Simulation summary

formula; symmetry; case; theory; remark; isotropic ¹³C hyperfine coupling constant [MHz]; ¹³C anisotropic hyperfine parameter b (A∥ = a + 2b) [MHz]; atomic spin population (Voronoi partitioning) [electrons]
C; Fd-3m; N on C's site next to Sn on C's site, charge 0, spin 1/2, about Cs symmetry, nucleus: C with 4 C at 1.53 to 1.54 Å, 3.72 Å from the atom with the most spin, mean of 2 alike; PBEsol on HSE06 geometries; -; 15.0; 1.21; 0.011
4H-SiC; P63mc; interstitial Ag, 4H polytype, charge 0, spin 1/2, about Cs symmetry, nucleus: C with 4 Si at 1.79 to 1.91 Å, 1.79 Å from the atom with the most spin; DD-PBE0 on HSE06 geometries; this charge is never the stable one; 33.0; 3.52; 0.039